Simulation summary

Crystal & Case & Method & Remark & Result \\
\hline
reaction 3 Rh(CH2CHCH2)(CO)2(g) + 8 SiH3Cl(g) → Rh3Si4(s) + 3 CH3CHCH2(g) + 4 SiCl2(g) + 6 CO(g) + 21/2 H2(g) & - & optB88-vdW//rev-vdW-DF2 & this method missed its lab check, putting depositions too far uphill & reaction energy (electronic) 2.13 eV; Gibbs reaction energy at 200 °C, all gases at 1 bar each -5.92 eV; Gibbs reaction energy at 300 °C, all gases at 1 bar each -7.47 eV; Gibbs reaction energy at 400 °C, all gases at 1 bar each -9.01 eV \\
non-crystalline InGaZnO4 formed by cooling at 3 kelvin per picosecond & O atom (bonded to 1 In and 3 Zn; 3.18 Å from the defect) at interstitial H (charge +1; as a hydroxyl; nearest metals Zn at 2.3 Å, In at 2.7 Å, In at 2.7 Å, In at 2.8 Å and Zn at 3.0 Å) & LAK on r2SCAN geometries & such values missed their lab check; a learned potential made the glass & ¹⁷O QCC (C_Q) -2.51 MHz \\
vdW bilayer of InSe with zero twist angle and AbbA BccB stacking & compressed along the stacking direction at 2 GPa, stacking written bottom first, anions in caps & optB86b-vdW & not checked against measurements & energy of the valence band top measured from the vacuum level above -5.705 eV; E_C − E_vac,top -4.792 eV \\
mono-H-terminated Si(111), one H per top-layer Si & etch step (*Si)SiHF2 → *SiF + SiHF(g) (SiHF leaving), surface area of 1.15 nm² per cell & rev-vdW-DF2//r2SCAN+rVV10 & r2SCAN+rVV10 missed its lab check on desorption & reaction energy to the separated products 2.60 eV \\